DFT results

r²SCAN + one-dimensional multiphonon theory with HSE06 coupling predicts that Li on Ga's site next to interstitial H in β-Ga2O3 (C2/m) (on the Ga site with 4 O neighbours at a mean 1.84 Å, net spin 1 μB at charge 0 and 0 μB at charge -1) (remark: the host also self-traps holes; from an extrapolated curve; near or past the s-wave limit, so it only shows fast capture; such values missed their lab check badly, and real capture can be far faster) has a direct multiphonon hole capture cross-section at room temperature, charge state -1 of 1.7e-13 cm².
DD-r²SCAN + one-dimensional multiphonon theory with HSE06 coupling predicts that a P–vacancy defect pair (P_C–V_C) in 4H-silicon carbide (P6_3mc) (first defect on the hexagonal (h) and second on the cubic (k) C site, net magnetic moment 0 μB when the charge is +1 and 1 μB when it is 0) (remark: one charge is never the lowest (negative U); other routes probably dominate; such values missed their lab check badly, and real capture can be far faster) has a direct multiphonon hole capture cross-section at room temperature, charge state 0 of 1.6e-23 cm².
r²SCAN + one-dimensional multiphonon theory with HSE06 coupling gives a substitutional Ca impurity at the Sn site in rutile tin dioxide (P4_2/mnm) (spin state with total moment 1 μB for defect charge -1 and 0 μB for defect charge -2) (remark: from an extrapolated curve; near or past the s-wave limit, so it only shows fast capture; such values missed their lab check badly, and real capture can be far faster) a direct multiphonon hole capture cross-section at room temperature, charge state -2 of 1.4e-13 cm².
r²SCAN + one-dimensional multiphonon theory with HSE06 coupling gives a Si–vacancy defect pair (Si_Hf–V_O) in m-hafnium oxide (O site with Hf coordination number 3 and average bond distance 2.08 Å, supercell moment 0 μB for charge +2, 1 μB for charge +1) (remark: one charge is never the lowest (negative U); other routes probably dominate; such values missed their lab check badly, and real capture can be far faster) a direct nonradiative multiphonon electron capture cross section at room temperature, initial charge state +2 of 4.3e-15 cm².
HISS + one-dimensional multiphonon theory with HSE06 coupling gives a substitutional Sc impurity at the Si site in orthorhombic disilicon dinitride oxide (Si2N2O) (Cmc2_1) (spin state with total moment 1 μB for defect charge 0 and 0 μB for defect charge -1) (remark: from an extrapolated curve; near or past the s-wave limit, so it only shows fast capture; such values missed their lab check badly, and real capture can be far faster) a direct multiphonon hole capture cross-section at room temperature, charge state -1 of 1.8e-12 cm².
HISS + one-dimensional multiphonon theory with HSE06 coupling predicts that Ag in an interstitial position in corundum (alumina) (spin state with total moment 0 μB for defect charge +1 and 1 μB for defect charge 0) (remark: the same atoms are lower as another defect; one charge is never the lowest (negative U); from an extrapolated curve; near or past the s-wave limit, so it only shows fast capture; such values missed their lab check badly, and real capture can be far faster) has a direct nonradiative multiphonon electron capture cross section at room temperature, initial charge state +1 of 1.8e-12 cm².
HISS + one-dimensional multiphonon theory with HSE06 coupling predicts that interstitial Ta in beta-Si3N4 (P63/m) (net spin 0 μB at charge -1 and 1 μB at charge -2, in a metastable form at charge -1) (remark: one charge is never the lowest (negative U); a lower electronic state was found; the same atoms are lower as another defect; other routes probably dominate; depends on where the coupling is taken; such values missed their lab check badly, and real capture can be far faster) has a direct nonradiative multiphonon electron capture cross section at room temperature, initial charge state -1 of 1.5e-22 cm².
r²SCAN + one-dimensional multiphonon theory with HSE06 coupling predicts that a substitutional Tc impurity at the Ti site in antiferrodistortive strontium titanate (spin state with total moment 2 μB for defect charge +1 and 3 μB for defect charge 0) (remark: the carrier changes its orbital on the way; depends on the cell's size; may include a distortion of the host itself; other routes probably dominate; such values missed their lab check badly, and real capture can be far faster) has a direct nonradiative multiphonon electron capture cross section at room temperature, initial charge state +1 of 3.9e-16 cm².
DD-r²SCAN + one-dimensional multiphonon theory with HSE06 coupling predicts that a S–vacancy defect pair (S_N–V_Ga) in gallium nitride (GaN) (spin state with total moment 2 μB for defect charge 0 and 1 μB for defect charge -1) (remark: from an extrapolated curve; such values missed their lab check badly, and real capture can be far faster) has a direct nonradiative multiphonon electron capture cross section at room temperature, initial charge state 0 of 3.5e-21 cm².
HSE06 + one-dimensional multiphonon theory gives an As–C defect pair (As_Si–C_O) in alpha-quartz silica (P3_221) (spin state with total moment 1 μB for defect charge 0 and 0 μB for defect charge -1) (remark: it has rearranged away from the named sites; depends on where the coupling is taken; such values missed their lab check badly, and real capture can be far faster) a direct nonradiative multiphonon electron capture cross section at room temperature, initial charge state 0 of 9.5e-19 cm², a direct nonradiative multiphonon electron capture cross section at T = 150 K, initial charge state 0 of 4.7e-19 cm², a direct nonradiative multiphonon electron capture cross section at T = 450 K, initial charge state 0 of 2.3e-18 cm², a direct multiphonon electron capture coefficient at room temperature for the defect in charge state 0 of 1.6e-11 cm³/s and an activation energy of the electron capture cross-section near 300 K, charge state 0 of 0.05 eV.
HSE06 + one-dimensional multiphonon theory gives a substitutional Pd impurity at the Ti site in rutile titanium dioxide (spin state with total moment 2 μB for defect charge +2 and 1 μB for defect charge +1) (remark: the same atoms are lower as another defect; depends on the cell's size; the host also self-traps holes; from an extrapolated curve; such values missed their lab check badly, and real capture can be far faster) a direct multiphonon hole capture cross-section at room temperature, charge state +1 of 3.8e-16 cm², a direct multiphonon hole capture cross-section at 150 K, charge state +1 of 6.9e-17 cm², a direct multiphonon hole capture cross-section at 450 K, charge state +1 of 7.9e-16 cm², a Cp (300 K, direct multiphonon capture, defect charge q = +1 before capture) of 2.8e-09 cm³/s and a thermal activation energy of σp near 300 K, hole capture by the defect in charge state +1 of 0.05 eV.
HSE06 + one-dimensional multiphonon theory predicts that a Zn–vacancy defect pair (Zn_Ga–V_Ga) in gallium arsenide (GaAs) (spin state with total moment 1 μB for defect charge -1 and 0 μB for defect charge -2) (remark: the same atoms are lower as another defect; the spin is unsure; the pair isn't bound at some charges; from an extrapolated curve; other routes probably dominate; such values missed their lab check badly, and real capture can be far faster) has a direct nonradiative multiphonon electron capture cross section at room temperature, initial charge state -1 of 3.1e-24 cm², a direct nonradiative multiphonon electron capture cross section at T = 450 K, initial charge state -1 of 3e-22 cm², a direct multiphonon electron capture coefficient at room temperature for the defect in charge state -1 of 1.5e-16 cm³/s, a direct multiphonon hole capture cross-section at room temperature, charge state -2 of 1e-15 cm², a direct multiphonon hole capture cross-section at 150 K, charge state -2 of 3.2e-17 cm² and a direct multiphonon hole capture cross-section at 450 K, charge state -2 of 5.6e-15 cm².
HSE06 + one-dimensional multiphonon theory predicts that a C–H defect pair (C_O–H_i) in ordered Hf0.5Zr0.5O2 (Pc) (at an O site coordinated by 1 Hf and 2 Zr (mean distance 2.11 Å), magnetic moment 0 μB in charge state +1 and 1 μB in charge state 0) (remark: a lower electronic state was found; one charge is never the lowest (negative U); the carrier changes its orbital on the way; one vibration describes it poorly; from an extrapolated curve; near or past the s-wave limit, so it only shows fast capture; such values missed their lab check badly, and real capture can be far faster) has a direct nonradiative multiphonon electron capture cross section at room temperature, initial charge state +1 of 1.2e-14 cm², a direct nonradiative multiphonon electron capture cross section at T = 150 K, initial charge state +1 of 8.9e-15 cm², a direct nonradiative multiphonon electron capture cross section at T = 450 K, initial charge state +1 of 1.8e-14 cm², a direct multiphonon electron capture coefficient at room temperature for the defect in charge state +1 of 1.1e-07 cm³/s and an activation energy of the electron capture cross-section near 300 K, charge state +1 of 0.03 eV.